{"formula": "Cs4Cd2SeS3", "sg": "Cm", "xc": "r²SCAN", "volume [Å³ per atom]": 36.2}
{"formula": "MgCd4O5", "sg": "I-4", "xc": "HSE", "lowest optical-branch frequency at the BZ center (negative for an imaginary mode) [1/cm]": 87.09}